Computed values

1. reaction N2O* → N2* + O* on Ru(0001) precovered with 1.3 DMPD per nm², 1.59 nm² cell, dmpd: 2,4-dimethylpentadienyl: rev-vdW-DF2 stretched N-O bond length in the TS geometry (bond breaking) 1.67 angstrom, absolute value of the transition-state imaginary frequency, frozen slab 447 cm-1, net charge on the adsorbate at the saddle point (Bader partitioning) -1.29 e, zero-point energy correction to the forward activation energy -0.03 eV
2. N2O* dissociation into N2* + O* on the Rh(111) surface at an acac coverage of 1.9 nm⁻², 1.57 nm² cell, acac: acetylacetonate: rev-vdW-DF2 stretched N-O bond length in the TS geometry (bond breaking) 1.57 angstrom, absolute value of the transition-state imaginary frequency, frozen slab 477 cm-1, net charge on the adsorbate at the saddle point (Bader partitioning) -0.82 e, zero-point energy correction to the forward activation energy -0.04 eV